First-principles data

Q: What does HSE06 give for bismuth antimonide (R3m, #160)?
A: The average volume per atom is 33.6 Å³/atom.

Task: estimate the PBEsol result for Hf$_{2}$Nb$_{2}$CN$_{3}$ (Cmmm, #65).
Answer: average volume per atom 11.2 Å³/atom

Task: estimate the MACE-MPA-0+D3(BJ) (machine-learned potential) result for BaMgO2 (P4/nmm).
Answer: average volume per atom 15.3 Å³/atom

Q: What does revTPSS give for cobalt phosphosulfide (Pmn2$_{1}$, #31) (+2% strain applied along the [100] axis)?
A: The average volume per atom is 13.4 Å³/atom.

Q: What does PBEsol give for CsRbAsBr$_{5}$ (Imm2, #44)?
A: The average volume per atom is 37.0 Å³/atom.

Task: estimate the r2SCAN result for Sr4HfPbO8 (P2/m).
Answer: average volume per atom 15.2 Å³/atom

Q: What does OFR2 give for Si3Ge2Sn (I-4m2) (-2.4% uniaxial strain along [001])?
A: The average volume per atom is 22.6 Å³/atom.

Q: What does WC give for RhAu (I41/amd)?
A: The average volume per atom is 15.6 Å³/atom.

Task: estimate the HISS result for Ag$_{2}$CdSnS$_{3}$Se (Cm, #8).
Answer: average volume per atom 25.3 Å³/atom

Task: estimate the PET-OMAD-S (machine-learned potential) result for Hg$_{4}$ZnSe$_{2}$Te$_{3}$ (Imm2, #44).
Answer: average volume per atom 30.8 Å³/atom

Q: What does r2SCAN give for HfSnO4 (Pmn21)?
A: The average volume per atom is 10.2 Å³/atom.

Task: estimate the r2SCAN+D3(BJ) result for 3R-MoSSe (R3m, #160).
Answer: average volume per atom 19.1 Å³/atom